Calculated properties

* Rb3Cd2Cl4F3 (space group Imm2): r2SCAN+rVV10 energy of formation -2.27 eV per atom
* Pd2GaTe3 (space group P-3m1): r2SCAN+rVV10 colour CIELAB (L*) 86, colour CIELAB (a*) 0.00, colour CIELAB (b*) 5, colour CIELAB (C*) 5